Calculated properties

AlGa₅N₅P [P1] by B1WC (remark: doubtful: it includes the strain energy of another functional's geometry) -> energy of mixing from Al6N5P and Ga6N5P in the R3 structure 3.880 meV/atom